Calculated properties

r²SCAN run on Cs₂Ge₄O₇ [P3̄m1, No. 164] finished: mean Bader charge (Cs) = 0.87 e, mean Bader charge (Ge) = 1.90 e, mean Bader charge (O) = -1.33 e
r²SCAN run on cesium rubidium zinc hydride CsRb₃Zn₂H₈ [P3̄m1, No. 164] finished: mean Bader charge (Cs) = 0.81 e, mean Bader charge (Rb) = 0.82 e, mean Bader charge (Zn) = 0.59 e, mean Bader charge (H) = -0.56 e
r²SCAN run on KIrAsO6 [P312] finished: mean Bader charge (K) = 0.90 e, mean Bader charge (Ir) = 2.25 e, mean Bader charge (As) = 2.80 e, mean Bader charge (O) = -0.99 e
r²SCAN run on thallium zirconium tantalum oxide TlZrTaO₆ [P4₂nm, No. 102] finished: mean Bader charge (Tl) = 1.72 e, mean Bader charge (Zr) = 2.72 e, mean Bader charge (Ta) = 3.06 e, mean Bader charge (O) = -1.25 e
r²SCAN run on intermetallic CuInGa₃ [P2₁/m, No. 11] finished: mean Bader charge (Cu) = -0.40 e, mean Bader charge (In) = 0.26 e, mean Bader charge (Ga) = 0.05 e
r2SCAN+rVV10 run on sodium yttrium iodide NaYI₄ [P2/m, No. 10] finished: mean Bader charge (Na) = 0.86 e, mean Bader charge (Y) = 1.98 e, mean Bader charge (I) = -0.71 e
r2SCAN+rVV10 run on C₁₄H₁₂CdN₄O₂S₂ [P1̄, No. 2] finished: mean Bader charge (Cd) = 1.22 e, mean Bader charge (C) = 0.33 e, mean Bader charge (O) = -1.16 e, mean Bader charge (N) = -1.36 e, mean Bader charge (H) = 0.13 e, mean Bader charge (S) = 0.14 e
r²SCAN run on hafnium titanium silicide Hf₃TiSi₄ [Pm, No. 6] finished: mean Bader charge (Hf) = 1.36 e, mean Bader charge (Ti) = 1.26 e, mean Bader charge (Si) = -1.34 e
r2SCAN+rVV10 run on thallium chromium sulfide Tl₃CrS₃ [P2₁/m, No. 11] finished: mean Bader charge (Tl) = 0.51 e, mean Bader charge (Cr) = 1.41 e, mean Bader charge (S) = -0.99 e
r²SCAN run on barium magnesium tin oxide Ba₃MgSn₂O₉ [P3̄m1, No. 164] finished: mean Bader charge (Ba) = 1.59 e, mean Bader charge (Mg) = 1.77 e, mean Bader charge (Sn) = 2.56 e, mean Bader charge (O) = -1.30 e
r2SCAN+rVV10 run on Cs3SmEr2S6 [C2/m] finished: mean Bader charge (Cs) = 0.79 e, mean Bader charge (Sm) = 1.96 e, mean Bader charge (Er) = 1.98 e, mean Bader charge (S) = -1.38 e
r²SCAN run on Hf4W2C3P3 [C2/c] finished: mean Bader charge (Hf) = 1.88 e, mean Bader charge (W) = 1.24 e, mean Bader charge (C) = -1.96 e, mean Bader charge (P) = -1.38 e
r²SCAN run on Y6NiAl2 [P-62m] finished: mean Bader charge (Y) = 1.19 e, mean Bader charge (Ni) = -2.71 e, mean Bader charge (Al) = -2.21 e
r²SCAN run on Ca6RhAg2 [P-62m] finished: mean Bader charge (Ca) = 1.22 e, mean Bader charge (Rh) = -3.07 e, mean Bader charge (Ag) = -2.12 e
r²SCAN run on WRh2Ir [Amm2] finished: mean Bader charge (W) = 1.20 e, mean Bader charge (Rh) = -0.31 e, mean Bader charge (Ir) = -0.59 e
r²SCAN run on europium germanide EuGe₂ [Cmmm, No. 65] finished: mean Bader charge (Eu) = 1.33 e, mean Bader charge (Ge) = -0.66 e
r²SCAN run on Ca2MgAu4Sn3 [P-4m2] finished: mean Bader charge (Ca) = 1.46 e, mean Bader charge (Mg) = 1.55 e, mean Bader charge (Au) = -1.26 e, mean Bader charge (Sn) = 0.19 e
r²SCAN run on barium gold oxide Ba₆Au₃O [Cmc2₁, No. 36] finished: mean Bader charge (Ba) = 1.12 e, mean Bader charge (Au) = -1.74 e, mean Bader charge (O) = -1.49 e
r2SCAN+rVV10 run on C₁₄H₁₄N₂ [P1̄, No. 2] finished: mean Bader charge (C) = 0.04 e, mean Bader charge (H) = 0.08 e, mean Bader charge (N) = -0.83 e
r²SCAN run on Br₂H₂O₂SrYb [P3m1, No. 156] finished: mean Bader charge (Sr) = 1.61 e, mean Bader charge (Yb) = 1.62 e, mean Bader charge (O) = -1.37 e, mean Bader charge (H) = 0.56 e, mean Bader charge (Br) = -0.80 e
r2SCAN+rVV10 run on La8Ge3SbTe4 [R-3m] finished: mean Bader charge (La) = 1.57 e, mean Bader charge (Ge) = -1.88 e, mean Bader charge (Sb) = -1.65 e, mean Bader charge (Te) = -1.32 e
r²SCAN run on intermetallic Sr₂MgAg₄Al₃ [P4̄m2, No. 115] finished: mean Bader charge (Sr) = 1.39 e, mean Bader charge (Mg) = 1.41 e, mean Bader charge (Ag) = -1.58 e, mean Bader charge (Al) = 0.71 e
r²SCAN run on intermetallic ZrPtGa₂ [Cmcm, No. 63] finished: mean Bader charge (Zr) = 1.61 e, mean Bader charge (Pt) = -1.65 e, mean Bader charge (Ga) = 0.02 e
r²SCAN run on F₂IPbRb [Cmcm, No. 63] finished: mean Bader charge (Rb) = 0.86 e, mean Bader charge (Pb) = 1.47 e, mean Bader charge (I) = -0.73 e, mean Bader charge (F) = -0.80 e